1. ScInAl₂N₄ (scandium indium aluminum nitride) (Pmm2), point defect V_N⁰ (site 1 of 4), 32-atom host supercell, chemical potentials taken from the elemental phases: r2SCAN meta-GGA formation energy 3.6 eV
2. Ti₂TaB₆ (titanium tantalum boride) (P-31m), point defect V_Ti⁰, 54-atom host supercell, chemical potentials taken from the elemental phases: PET-OMat-S (machine-learned potential) formation energy 4.1 eV
3. Cd₂Zn₅S₇ (cadmium zinc sulfide) (R3m), point defect Hᵢ⁰, 42-atom supercell: r2SCAN meta-GGA greatest distance moved by any host atom 0.512 Å
4. Ti-Nb-W-Al compound TiNbWAl (F-43m), (110) surface plane, 4.5 Å thin film: r2SCAN meta-GGA work function φ 4.2 eV
5. Mg-Pt-Cu compound Mg₄PtCu (I422): DFT (PBEsol) frequency of the lowest Γ-point optical mode (negative values denote imaginary frequencies) 125.9 1/cm
6. Bi3AsS3 (P21/m), Ge substituting for As, 1 in 4: TPSS (remark: doubtful: it includes the strain energy of another functional's geometry) ΔE_sub 1.2 eV
7. ordered Cd₀.₆Zn₀.₄S(100) slab (C2), 17.9 Å thin film: HSE06 hybrid DFT theoretical bandgap 2.0 eV
8. NaBa3SbO6 (R-3c), neutral Ba vacancy, 44-atom cell: r2SCAN meta-GGA mean radial displacement of the defect's first coordination shell (positive outward) 0.138 Å, greatest distance moved by any host atom 0.209 Å
9. YScN₂ (yttrium scandium nitride) (I4₁/amd), (001) surface plane, 13.9 Å thin film: HSE06 hybrid DFT E_surf 1.1 J/m^2
10. Mg₃Y₃CuGe₂ (magnesium yttrium copper germanide) (P-62m), (10-10) surface plane, 18.6 Å thin film: r2SCAN+D3(BJ) density of electronic states g(E) within roughly 0.2 eV on either side of the Fermi level 0.367 states/eV per atom
11. Fe-Pt-Al compound Fe₂Pt₃Al (Cmmm), point defect Al_Fe⁰ (site 1 of 3), 36-atom supercell: DFT (PBEsol) density of electronic states g(E) within roughly 0.4 eV on either side of the Fermi level 0.645 states/eV per atom, electron spin polarization in an energy window around EF -50.90 %, total spin moment ms of the cell 34.86 Bohr magnetons, largest atomic spin magnetic moment 2.952 Bohr magnetons
12. NbGe2 (P6422), (0001) surface, 11.3 Å film: r2SCAN meta-GGA work function φ 4.3 eV
13. SC16 gallium(III) arsenide, point defect Bi_Ga, substitution level 1/16: TM (remark: doubtful: it includes the strain energy of another functional's geometry) ΔE_sub 1.2 eV
14. CrSeI (Pmmn), nanosheet, layer number N = 1: HSE06 hybrid DFT EA 5.0 eV
15. CaNiRuGe2 (I-4m2): vdW-DF-C09 theoretical bandgap 0.0 eV
16. Cs2CaZn2S4 (C2/m): PBE0 theoretical bandgap 4.3 eV
17. Fe-Co compound Fe₅Co₂ (R-3m): r2SCAN meta-GGA magnetic moment 2.4 μB/atom
18. Ba2ZnSn (Fm-3m): sX-LDA theoretical bandgap 0.0 eV
19. Ca₅Zn₂Sb (calcium zinc antimonide) (Fmmm): HSEsol density of electronic states g(E) within roughly 0.4 eV on either side of the Fermi level 0.720 states/eV per atom
20. Zr4NiCu (I422), Ta substituting for Zr, 1 in 16: HSE06 hybrid DFT (remark: doubtful: the cells may differ in a second way, such as a distortion that only some of them made, so their differences needn't come from the stated change) density of electronic states g(E) within roughly 0.4 eV on either side of the Fermi level 0.784 states/eV per atom
21. Y₃ScGeBiTe₂ (Pm): r2SCAN meta-GGA density of electronic states g(E) within roughly 0.4 eV on either side of the Fermi level 0.317 states/eV per atom, Hill shear modulus 39.69 GPa, Hill Young's modulus EH 98.36 GPa, formation energy referenced to the P2/m phases of Sc₄GeBiTe₂ and Y₄GeBiTe₂ 16.30 meV atom⁻¹, polycrystalline Poisson's ratio ν (Hill average) 0.239, longitudinal sound speed in the polycrystalline material 4.305 km s⁻¹
22. In₂TiF₆ (indium titanium fluoride) (C2/m): vdW-DF3-opt1 theoretical largest spacing between adjacent energy levels near the Fermi level 1.600 eV, theoretical highest occupied to lowest unoccupied eigenvalue gap 1.600 eV
23. In₆PAs₄Sb (P3m1), point defect Mg_In (site 4 of 6), substitution level 1/18: r2SCAN+rVV10 (remark: doubtful: the moment doesn't fit the electron count, so bands are partly filled on this k-mesh) total spin moment ms of the cell 0.550 Bohr magnetons, largest atomic spin magnetic moment 0.048 Bohr magnetons
24. Ta2NbMoB4 (Amm2), neutral H interstitial, 24-atom cell, from the pure elements: PET-OMAD-S (machine-learned potential) formation energy 0.6 eV
25. Ag-Cu-Bi compound AgCu₄Bi (F-43m): r2SCAN+rVV10+SOC (remark: doubtful) density of electronic states g(E) within roughly 0.4 eV on either side of the Fermi level 0.209 states/eV per atom
26. ordered Ge₀.₅Si₀.₅O₂(001) slab (P2₁/c), 9.4 Å thin film: SCAN IP 7.5 eV
27. Li3H3N2 (Pm), neutral H vacancy (site 1 of 2), 32-atom cell: DFT-LDA total spin moment ms of the cell 1 Bohr magnetons, largest atomic spin magnetic moment 0.630 Bohr magnetons
28. La-Ga-Sn compound La₆GaSn₂, slab cut parallel to the (10-10) plane, ~7 Å thick, indexed on the ordered crystal's axes, outermost La replaced by Sc: r2SCAN meta-GGA density of electronic states g(E) within roughly 0.2 eV on either side of the Fermi level 1.042 states/eV per atom
29. Sr₂Pt₄AlSi₃ (strontium platinum aluminum silicide) (P-4m2), point defect Al_Sr⁰, 30-atom host supercell, chemical potentials taken from the elemental phases: HSE06 hybrid DFT (remark: doubtful: it includes the strain energy of another functional's geometry) formation energy 2.9 eV
30. LaNiN (lanthanum nickel nitride) (P4₂/mmc): MS-PBEl density of electronic states g(E) within roughly 0.4 eV on either side of the Fermi level 0.435 states/eV per atom
31. BaCaCdSb₂ (barium calcium cadmium antimonide) (Cmc2₁), (100) surface plane, 9.4 Å thin film: HSE06 hybrid DFT theoretical minimum direct energy gap 1.222 eV
32. Sn₅Se₅S (C2/m): DFT (PBEsol) mean atomic volume 26 Å3/atom